Simulation summary

| Formula | Space group | System | Method | Remark | Result |
|---|---|---|---|---|---|
| diamond-cubic Ge | Fd-3m | P on Ge's site next to interstitial H, in its lowest form at each charge | r²SCAN | - | P_min (q = 0), lowest principal value of the elastic dipole tensor Pij (P > 0 for expansion) -0.5 eV; middle principal value of the elastic dipole tensor Pij at q = 0 (positive = expands the crystal) -0.5 eV; highest principal component of the elastic dipole tensor, P_max (charge state 0, positive for expansion of the host) 4.6 eV |
| As6Ge6Na | C2/m | crystal structure from r²SCAN, cell edges b, c, a in order of increasing length | PBEsol + Boltzmann transport with a constant mean free path | not checked against measurements | orbital MR (B ⊥ I, Bλ = 100 T nm, three-axis average) 2.2 %; orbital MR (B ⊥ I, Bλ = 1000 T nm, three-axis average) 62 %; orbital Δρ/ρ (B ∥ I, three-axis average, Bℓ = 100 T nm) 1.1 %; orbital Δρ/ρ (B ∥ I, three-axis average, Bℓ = 1000 T nm) 24 % |
| bare Mo(110) | - | reaction MoOCl4 → MoCl4* + O* at a full inhibitor layer of acetylacetone (enol) (bound by Hacac → C5H7O2* + ½ H2; 3.3 per nm²), 1.54 nm² cell, gas at 10 Pa | transition-state theory on optB88-vdW//r²SCAN+rVV10 | not checked against measurements; each molecule is taken to wait as the bound ion; from a constrained structure, not a true saddle; the adsorbed precursor is ionized, so this holds only at about one per cell; the inhibitors move aside, over an unknown barrier; with estimated vibrations | base-10 logarithm of the unimolecular rate constant from the adsorbed state in s⁻¹ at 400 °C 0.8 |
| Si2W | I4/mmm | Al incorporated on the Si sublattice | RPBE | not checked against measurements | ΔEf relative to the most stable Al site (W-rich limit set by E_f = 0 for a native defect) 0.00 eV; ΔEf relative to the most stable Al site (Si-rich limit set by E_f = 0 for a native defect) 0.61 eV; formation energy above that of the most favorable Al site, for chemical potentials at the middle of their allowed range 0.00 eV |